Calculated properties

Crystal; Space group; Method; Enthalpy of formation [eV per atom]
In2GaN3; Imm2; r2SCAN; -0.24